rSCAN predicts that the (001) surface plane of As1 Ru1 Te1 in P2₁/c (5.9 Å slab) (remark: doubtful: it includes the strain energy of another functional's geometry) has an E_surf of 1.00 J/m^2.
HSE06 predicts that a Si atom occupying a Pt lattice site (Si_Pt) in Cr3Si-type Ti₃Pt (1 out of 8) (remark: doubtful: it includes the strain energy of another functional's geometry) has a substitution energy of 0.40 eV.
HSE12s gives Li5 Sc3 in Cmmm a DOS within ~0.4 eV of E_F of 0.925 states/eV per atom, a G_Hill of 7.85 GPa, a modulus of elasticity (Hill average) of 21.59 GPa, a ν (Hill average) of 0.376, a polycrystalline longitudinal elastic wave velocity v_l of 4.921 km/s and a polycrystalline transverse sound velocity of 2.196 km/s.
r2SCAN+D3(BJ)-ATM predicts that an As atom occupying a Ge lattice site (As_Ge) in Ge2 N2 O1 in Cm (1 out of 12) has a total spin moment per cell of 1 μ_B and a largest local magnetic moment (spin contribution) of 0.236 μ_B.
LDA gives Au1 Ba1 Bi1 Pt1 Sb1 in P2₁/m a theoretical electronic band gap of 0.00 eV.
r2SCAN predicts that Al1 Ga1 N3 Sc1 in Cmc2₁ has a unit-cell parameter a of 3.262 Å, a b-axis lattice constant of 17.31 Å and a lattice parameter c of 5.047 Å.
LAK gives Ge3 Pb3 Sn2 in Fmm2 (remark: doubtful: it includes the strain energy of another functional's geometry) a mixing enthalpy with respect to Fmm2 Ge₃Sn₅ and Fmm2 Ge₃Pb₅ of 26.51 meV atom⁻¹.
r2SCAN+SOC predicts that the (110) surface of Mg2Au3Bi in P4/mmm (9.4 Å film) (remark: doubtful: it includes the strain energy of another functional's geometry) has an E_surf of 0.63 J/m^2.
HISS predicts that the (010) surface plane of ordered Cd₀.₄Zn₀.₆S in Cm (5.8 Å slab) has a VBM depth below vacuum of 6.93 eV.
PET-OMat-S (machine-learned potential) predicts that a Ge atom occupying a P lattice site (Ge_P) in Ag2 H1 P1 S4 in P1 (1 out of 4) has a substitution energy of 0.22 eV.
mBEEF gives a neutral vacant C site (Va_C) (next to 6 Hf) in C5 Hf2 Nb2 V1 in R-3m (periodic cell with 40 atoms) a DOS within ~0.4 eV of E_F of 0.369 states/eV per atom.
PBEsol+DMFT gives Cr1 Ge1 Ni1 in Cmcm a maximum dynamically screened moment of a d shell in the paramagnetic state of 2.446 μ_B and a largest instantaneous d-shell moment m_inst of 2.997 μ_B.
HSEsol gives the (010) surface plane of Ag1 Pd8 Zn2 in Immm (10.3 Å slab) a theoretical electronic band gap of 0.00 eV.
HSE06 predicts that Ag5 Pt3 in R-3m has a DOS within ~0.4 eV of E_F of 0.296 states/eV per atom.
PET-OMat-S (machine-learned potential) gives Fe4 Ga1 W3 in Pmmm a ΔE_f of 0.09 eV per atom.
r2SCAN predicts that the (110) surface of W2IrPt in P4/mmm (7.7 Å film) has a mean nearest-neighbour distance of 2.643 Å, a slab thickness d between the centres of the outermost atoms of 5.705 Å and a shortest interatomic contact of 2.610 Å.